Computed values

Zr4BBr6 (Pbam); r2SCAN+rVV10; formation energy from the elements -1.46 eV/atom
LiNpICl4 (C2/m); r2SCAN+U; formation energy from the elements -1.87 eV/atom
CuAuSe2S2 (P2_1/m); r2SCAN; formation energy from the elements -0.09 eV/atom
CeCu2Al3 (P6/mmm); r2SCAN; formation energy from the elements -0.47 eV/atom